Simulation summary

ZnAg4Mg2Ba (space group R-3m, rhombohedral) by BEEF-vdW → density of states within about 0.2 eV of the Fermi level 0.444 states/eV per atom
NiTeS (space group P3m1, trigonal), two-dimensional (2D) nanosheet, number of layers: 4 by MGGAC → density of states within about 0.2 eV of the Fermi level 0.408 states/eV per atom